HSE06 on r2SCAN+rVV10 geometries predicts that a bilayer of H-WSeTe (Te-W-Se from the bottom) on H-WSeTe (Se-W-Te from the bottom) in AbA BcB stacking (sites labeled bottom to top, uppercase for anions and lowercase for cations) (remark: not checked against measurements) has a theoretical band gap of 1.74 eV.
HSE06 on r2SCAN geometries gives an O atom (bonded to 3 In and 1 Ga at 1.90 to 2.36 Å) in In-Ga-Zn oxide (amorphous, 3:2:1 metal atomic ratio) (sample 4, generated by quenching, no defect introduced) (remark: such values missed their lab check; a learned potential made the glass) a quadrupole coupling C_Q of ¹⁷O of -2.10 MHz.
RPBE//rev-vdW-DF2 predicts that adsorbed CO on tetragonal WSi2(112) (Si termination, 12.9 O/nm² preadsorbed) (cell cross-section 1.24 nm^2) (remark: the same calculation in rev-vdW-DF2 missed its lab check on clean surfaces; the surface itself rearranges; may include a further rebuilding of the surface) has an adsorption energy (negative if bound) of -0.49 eV and a change in adsorption energy from the clean surface (positive if weaker) of -0.09 eV.
optB88-vdW//rev-vdW-DF2 gives CHCO(a) → CHC(a) + O(a) on the Ir(100) facet (remark: not checked against measurements) a reaction energy (each species adsorbed separately) of 0.01 eV.
rev-vdW-DF2 predicts that the reaction RuCp2* → Ru(cyclo[CCHCHCHCH])(Cp)* + H* on Ru(10-15) precovered with 8.9 O per nm² (1.69 nm² cell) (remark: this method missed its lab check on clean surfaces' barriers; the layer rearranges into a higher form than its reference, and a lower one may exist; an adsorbate's ring lies on the surface, and has nearly left its metal; the layer has a lower arrangement that the search missed; the search may have missed a lower arrangement of the layer) has an activation barrier from the adsorbed reactant of 0.84 eV.
RPBE//r2SCAN+rVV10 gives the reaction SiH2Cl2 → SiH2Cl* + Cl* (dissociative adsorption) on uncovered Ta(110) surface (periodic surface cell, 1.23 nm²) (remark: not checked against measurements; other bonds change too) a reaction energy (from the separated reactants to the product) of -4.43 eV.
r2SCAN on r2SCAN+rVV10 geometries predicts that a C atom (bonded to 3 H and C) of intact adsorbed EtOH on bare silicon (111) in the adatom and rest-atom (2×2) reconstruction (surface coverage 0.65 nm⁻²) (remark: the real surface's full reconstruction is left out) has a Bader charge of C (ground state) of -0.07 e, a Bader charge of C (with the core hole, counting its charge) of -1.10 e and an adsorbate's gain of Bader electrons with the core hole (which overstates the charge transfer) of 0.15.
r2SCAN meta-GGA gives a lanthanum-for-hafnium substitution next to an interstitial hydrogen atom in m-HfO2 (charge 0, atom: O with 2 Hf at 1.98 to 2.10 Å and 1 La at 2.24 Å, 2.2 Å from the defect) a Bader charge of O (ground state) of -1.29 e and a change in the Bader charge of O (from the perfect crystal) of 0.00 e.
DD-r2SCAN predicts that an interstitial nitrogen atom in bixbyite In2O3 (net magnetization 2 μB (q = +1), 1 μB (q = 0)) (remark: such values missed their lab check) has a relaxation energy (charge +1, from the geometry of charge 0) of 1.22 eV, a Huang Rhys factor (charge +1, from the geometry of charge 0) of 32, an effective phonon energy (charge +1, along the +1/0 configuration coordinate) of 34 meV and an effective phonon energy (charge 0, along the +1/0 configuration coordinate) of 39 meV.
RPBE ΔSCF on r2SCAN+rVV10 geometries gives a Cl atom (bonded to Si; one of 4 alike) of intact adsorbed Si2Cl6 on Al(111) (clean surface) (surface coverage 0.91 nm⁻²) (remark: not checked against measurements; partly dissociated, with a bond stretched by over 18%; at best metastable, as a reacted form is lower; a charge-transfer final state, so the main line may lie higher) a core-level Cl 2p3/2 binding-energy shift (relative to Cl bonded to Si in gaseous Si2Cl6, after adding the adsorbate-free surface's work function) of -2.47 eV.
HSE06 hybrid DFT gives a silicon-for-gallium substitution next to a gallium vacancy in cubic GaP (charge +1, spin 3/2, about Cs symmetry, nucleus: P with 1 Si at 2.26 Å and 2 Ga at 2.40 Å, 3.87 Å from the atom with the most spin) (remark: the ground state is unsure; the isotropic part lacks core polarization) an isotropic ³¹P hyperfine coupling a of 178 MHz and an axial ³¹P hyperfine coupling b (A∥ = a + 2b) of 27.7 MHz.
r2SCAN on HSE06 geometries predicts that Cl on C's site next to Mg on Si's site in 4H-SiC (P63mc) (4H polytype, charge 0, spin 1/2, on the hexagonal site of C and the quasi-cubic site of Si, about C1 symmetry, nucleus: Cl with 3 Si at 2.21 to 2.47 Å and 1 Mg at 2.32 Å, part of the defect, 2.47 Å from the atom with the most spin) (remark: the sign means little, as η is near 1) has a quadrupole coupling eQVzz/h of ³⁵Cl of 18.2 MHz.
PBEsol on HSE06 geometries predicts that F on O's site next to Ti on Ga's site in β-Ga2O3 (C2/m) (charge +1, spin 1/2, on the O site with 3 Ga at a mean 1.91 Å and the Ga site with 6 O at a mean 2.00 Å, about C1 symmetry, nucleus: Ti with 5 O at 1.95 to 2.14 Å and 1 F at 2.14 Å, part of the defect and with the most spin) has a net spin on the atom (in its Voronoi cell) of 0.771 electrons.
binary-encounter-Bethe (BEB) theory on G0W0 levels//ωB97X-D3(BJ) predicts that gaseous GeMeF (name: fluoro(methyl)germanium) (remark: not checked against measurements) has a total electron-impact ionization cross section at 10 eV of 0.105 Å², a total electron-impact ionization cross section at 12 eV of 0.454 Å², a total electron-impact ionization cross section at 15 eV of 1.08 Å², a total electron-impact ionization cross section at 20 eV of 2.78 Å², a total electron-impact ionization cross section at 30 eV of 5.20 Å² and a total electron-impact ionization cross section at 50 eV of 7.19 Å².
r2SCAN-D4/SMD//B3LYP-D4 predicts that the cleavage of the Si–O bond in the Ga silicate model cluster Si(OH)3-OGa(OH)2(H2O) by aqueous H3PO4 (3 additional explicit H₂O, etchant at 1 mol L⁻¹, associative reaction path) (remark: this method missed its lab check; includes the metal's uptake of water; the metal may hold too few waters; forms with a further bridge, which can be much lower, were left out) has a Gibbs energy of the first transition state relative to the separated reactants (Si-O forms, 25 °C) of 27.4 kJ/mol and a Gibbs energy of the intermediate relative to the separated reactants (adduct, 25 °C) of 11.5 kJ/mol.
G0W0@ωB97X-D3(BJ)//ωB97X-D3(BJ) gives gaseous TaMeCl4 (name: tetrachloro(methyl)tantalum) (remark: not checked against measurements) a binding energy of occupied level 7 (counted from the highest, with levels of like energy grouped) of 13.7 eV, a binding energy of occupied level 8 (counted from the highest, with levels of like energy grouped) of 13.8 eV, a binding energy of occupied level 9 (counted from the highest, with levels of like energy grouped) of 14.2 eV, a binding energy of occupied level 10 (counted from the highest, with levels of like energy grouped) of 14.7 eV, a binding energy of occupied level 11 (counted from the highest, with levels of like energy grouped) of 14.9 eV and a binding energy of occupied level 12 (counted from the highest, with levels of like energy grouped) of 15.2 eV.